{"compound": "amorphous SiO2 network", "system": "reaction Si-O + HBr → Si-Br + H-O of one molecule with one Si-O bond, at a typical Si–O–Si linkage of 165°, breaking bond 1.6 Å, target Si bonded to 4 O, leaving O to 2 Si", "method": "r2SCAN+rVV10", "remark": "a learned potential made the glass; the attacked bond doesn't fully break", "calculated zone-center band gap of the transition-state supercell [eV]": 4.03, "calculated zone-centre energy gap of the cell at the product geometry [eV]": 4.59}